brookite (titanium dioxide), +1.6% uniaxial strain along [001], other dimensions held | M05-2X | calculated direct band gap 7.376 eV; vs lab value: unstrained TiO2 (brookite, Pbca): band gap = 3.2 eV (approximate)
BaSrCaAs2 [Cmc21] | hybrid DFT (HSE06) | calculated direct band gap 1.893 eV
Cs2CdTe2 [Ibam] | hybrid DFT (HSE06) | calculated direct band gap 2.755 eV
palladium selenite (PdSeO3) [P21/m, monoclinic] | r²SCAN0 | calculated direct band gap 4.271 eV
ZnO [F-43m], +2.4% uniaxial strain along [001], other dimensions held | GW (G0W0 from r²SCAN) | calculated direct band gap 2.216 eV; vs lab value: unstrained ZnO (zinc blende, F-43m): band gap = 3.27 eV
Sr2ScTaO6 [I4/m, tetragonal] | DFT (r2SCAN) | calculated direct band gap 4.021 eV
Rb3PSe4 [I-43m, cubic] | hybrid DFT (HSE06) | calculated direct band gap 3.041 eV
Ga2Al2As3Sb [Cmm2, orthorhombic] | hybrid DFT (HSE06) | calculated direct band gap 1.147 eV
CsNaPbF6 [P312, trigonal] | DFT (PBEsol) | calculated direct band gap 3.846 eV
Ca3In2O6 [I4/mmm], at 6 GPa | MN12-SX (remark: doubtful: the run may have ended in a false, metastable or unconverged electronic or spin state) | calculated direct band gap 3.091 eV
ZrPtSn [F-43m] | GLLB-SC | calculated direct band gap 1.931 eV
Sc2GaN3 [Pmmm, orthorhombic] | SCAN0 | calculated direct band gap 2.664 eV
Sr2OPo [P4/nmm, tetragonal], +4.5% shear strain between [001] and [110] | DFT (r2SCAN) | calculated direct band gap 2.230 eV
Ga3PAs2 [P3m1, trigonal], +1.5% uniaxial strain along [0001] | WC | calculated direct band gap 0.567 eV
Pb5Se4Te [C2/m] | hybrid DFT (HSE06) | calculated direct band gap 0.870 eV
triclinic magnesium pyrovanadate, +1.6% uniaxial strain along [100] | HISS | calculated direct band gap 5.013 eV
AuAgF6 [R-3, rhombohedral] | hybrid DFT (HSE06) | calculated direct band gap 1.726 eV
Li2HgSiSe2Te2 [Fmm2, orthorhombic], +2.4% shear strain between [010] and [100] | DSH+SOC | calculated direct band gap 1.617 eV
BaPtWO6 [P312, trigonal] | MS1 | calculated direct band gap 2.039 eV
Cu3PS4 [Pmn21], -1.5% biaxial strain in the (010) plane | AM05 | calculated direct band gap 1.256 eV
ordered Hg0.2Zn0.8Te [R3m, rhombohedral], +3% uniaxial strain along [1-100] | hybrid DFT (HSE06) | calculated direct band gap 1.157 eV | elastic strain energy 4.873 meV atom⁻¹ | uniaxial stress (tension positive) 1.737 GPa
KNO3 [R3m] | hybrid DFT (HSE06) | calculated direct band gap 5.032 eV
BaMg2Sb2 [Fddd, orthorhombic] | hybrid DFT (HSE06) | calculated direct band gap 0.981 eV
LaAgOSe [P4/nmm, tetragonal], -1% uniaxial strain along [001] | DD-RSH-CAM+SOC | calculated direct band gap 2.466 eV